Computed values

Within HSE06, Fe3CoPdNi in P3m1 (remark: doubtful: it includes the strain energy of another functional's geometry) is found to have a formation energy per atom of -0.1 eV atom⁻¹.

Within r²SCAN, Rh3Al in Pmmn is found to have a formation energy per atom of -0.5 eV atom⁻¹.

Within optPBE-vdW, rhombohedral GdNiAl4Ge2 in R-3m (remark: doubtful: it includes the strain energy of another functional's geometry) is found to have a formation energy per atom of -0.5 eV atom⁻¹.

Within LDA, tetragonal Ir4HgTl3 in P4/mmm (remark: doubtful: it includes the strain energy of another functional's geometry) is found to have a formation energy per atom of 0.6 eV atom⁻¹.

Within r2SCAN+rVV10, orthorhombic Sn2SeTe in Pmn2_1 is found to have a formation energy per atom of -0.4 eV atom⁻¹.

Within SevenNet-l3i5+D3(BJ) (machine-learned potential), CaPO3 in R-3 is found to have a formation energy per atom of -2.1 eV atom⁻¹.

NbRh7 in Fm-3m was studied in TM, where its formation energy per atom equals -0.2 eV atom⁻¹.

trigonal Nb3Si5C8 in P3m1 was studied in PET-OMat-S (machine-learned potential), where its formation energy per atom equals 0.1 eV atom⁻¹.

Within r²SCAN, rhombohedral Co4NiAg3 in R-3m is found to have a formation energy per atom of 0.4 eV atom⁻¹.

Within PBEsol, orthorhombic RuCo4Ni in Amm2 is found to have a formation energy per atom of 0.1 eV atom⁻¹.

Within AM05, monoclinic HgGeSe in C2/m (remark: doubtful: it includes the strain energy of another functional's geometry) is found to have a formation energy per atom of -0.1 eV atom⁻¹.

orthorhombic La4SbTe3 in Cmmm was studied in PBEsol, where its formation energy per atom equals -1.5 eV atom⁻¹.